According to DD-PBE0 on HSE06 geometries, the S-Ba pair (S_{O}–Ba_{Hf}) in monoclinic hafnia (P2_1/c) (charge +1, spin 1/2, on the O site with 3 Hf at a mean 2.08 Å, about C1 symmetry, nucleus: Hf with 6 O at 2.02 to 2.22 Å and 1 S at 2.48 Å, 2.48 Å from the atom with the most spin) (remark: this charge is never the stable one; the isotropic part lacks core polarization) has a ¹⁷⁷Hf isotropic hyperfine parameter a_iso of -12.7 MHz and a ¹⁷⁷Hf anisotropic hyperfine parameter b (A∥ = a + 2b) of -0.93 MHz.